Computed values

CsCl-type DyAl by r²SCAN → mass density 6.84 g/cm³, decomposition energy (negative if stable) 39 meV per atom, DOS at the Fermi level 0.31 per eV per atom; vs measured: DyAl (cubic): density = 6.298 g/cm³ (X-ray density)
SbAsTeSe2 (space group R3m) by r2SCAN+rVV10 → mass density 5.97 g/cm³, decomposition energy (negative if stable) 6 meV per atom, E_coh 2.92 eV/atom
PbTe2 (space group I4/mcm) by r2SCAN+rVV10 → mass density 7.75 g/cm³, decomposition energy (negative if stable) 50 meV per atom, E_coh 2.98 eV/atom, DOS at the Fermi level 0.05 per eV per atom
Nd2Ti3O8I2 (space group Pbcn) by r2SCAN+rVV10 → mass density 5.51 g/cm³, decomposition energy (negative if stable) 87 meV per atom
ordered CuIn0.5Al0.5Se2 (space group I-4) by r²SCAN → mass density 5.27 g/cm³, decomposition energy (negative if stable) 4 meV per atom, E_coh 3.64 eV/atom
MgMnTi2O6 (space group R3) by r²SCAN → mass density 4.29 g/cm³, decomposition energy (negative if stable) 3 meV per atom, E_coh 6.17 eV/atom
K2Cu(SeO4)2·6H2O Tutton's salt by r2SCAN+U+rVV10 → mass density 2.68 g/cm³, decomposition energy (negative if stable) -3 meV per atom
chalcopyrite AgInS2 by r²SCAN → mass density 4.84 g/cm³, decomposition energy (negative if stable) -31 meV per atom, E_coh 3.37 eV/atom; vs measured: density = 5 g/cm³ (chalcopyrite, low-temperature form)